Computed values

* gas-phase formation of Mo(SiH3)Cl4 and HCl from MoCl5 and SiH4 by silylation: CCSD(T)//ωB97X-D3(BJ) (ωB97X-V for some structures) (remark: not checked against measurements; its basis overbinds saddles with such heavy atoms, so the barrier is probably too low) activation enthalpy at 298 K relative to the separated reactants on the doublet surface 76.9 kJ mol⁻¹
* a-In–Ga–Zn–O with cation ratio In:Ga:Zn = 4:1:1, O atom (bonded to 3 In and 1 Ga; to 2 In and 1 Ga without the defect; 3.38 Å from the defect) at an O vacancy (charge 0; the missing O was bonded to 2 In and 1 Ga; nearest metals In at 1.6 Å, In at 1.8 Å, Ga at 2.8 Å, In at 3.2 Å and In at 3.9 Å): r2SCAN (remark: such values missed their lab check; a learned potential made the glass; includes a lasting rearrangement of the glass) nuclear quadrupole coupling constant C_Q of ¹⁷O -3.69 MHz, quadrupole asymmetry parameter η 0.57
* bare GaN (10-10) substrate, surface Ga atom (bonded to 3 N, and to C of the adsorbate; 0.2 Å above the adsorbate-free surface's top heavy atom) beside reacted SiMe3Cl (split into C2H6ClSi (on Ga and N) and CH3 (on Ga)), adsorption density 1.01 nm⁻²: r2SCAN+rVV10 (remark: other products may be lower) minimum bond distance r_min(Ga–N) 1.96 angstrom, distance from Ga to its farthest bonded N neighbor 2.07 angstrom, distance from surface Ga to the bonded C atom of the adsorbate 1.98 angstrom
* a-InGaZnO4 at a low density of 5.24 g/cm³, In atom (with a share of the trapped electrons; neighbours O at 2.13, 2.14, 2.21 and 2.24 Å; nearest metal In at 2.81 Å; 1.72 Å from the defect) at an O vacancy (charge 0; the missing O was bonded to 2 In and 1 Ga; nearest metals In at 1.7 Å, In at 1.8 Å, Ga at 2.2 Å, Ga at 2.9 Å and In at 3.4 Å): r2SCAN (remark: not checked against measurements; a learned potential made the glass; with the core hole its sign may differ) initial-state ΔBE(In 1s) vs. the In mean in the defect-free film -0.07 eV, change in the atom's initial-state In 1s binding energy on introducing the defect -0.21 eV